r2SCAN+rVV10 predicts that orthorhombic AgTaF8 (Cmmm) has a ρ of 5.62 g cm⁻³, a ΔE vs. competing phases of 39 meV atom⁻¹ and a cohesive energy of the solid of 4.38 eV/atom. r2SCAN+U predicts that monoclinic Cs3Mo2O8 (C2/c) has a K0 of 19 GPa. PBE0 gives Ba2Ca3Si2N6 (C2/c) a bandgap calculated with the PBE0 hybrid functional of 3.50 eV. r²SCAN predicts that tetragonal Ag2S (silver sulfide) (P43212) has a ρ of 6.74 g cm⁻³, a ΔE vs. competing phases of 30 meV atom⁻¹ and a cohesive energy of the solid of 2.99 eV/atom. In the lab, Ag2S (P21/c) shows a density of 7.3 g/cm³ (293 to 298 K) and a cohesive energy of 3.03 eV per atom (heats of formation). HSE06 gives PbZn6In8Se20 (I-4) a theoretical min. direct gap of 1.10 eV. r2SCANh gives tetragonal Sr4GeTe2 (I-42d) a cell volume per atom of 34.6 Å^3/atom. r²SCAN predicts that cubic Sr8Ti7SiO24 (Pm-3m) has a ρ of 5.16 g cm⁻³, a ΔE vs. competing phases of 30 meV atom⁻¹ and a cohesive energy of the solid of 6.40 eV/atom. LDA predicts that rhombohedral CaHfO3 (calcium hafnate) (R-3) has an elastic shear modulus of 66 GPa and a Young's modulus (Y) of 173 GPa.